- ZnO, Ag at the Zn position (Ag<sub>Zn</sub>), net charge -1 e: r²SCAN (remark: rough, as an atom is too loosely held to be harmonic) on-site force constant of Ag along the softest direction 3.9 eV/Å², on-site force constant of Ag along the intermediate principal axis 3.9 eV/Å², on-site IFC of Ag (stiffest axis) 5.2 eV/Å²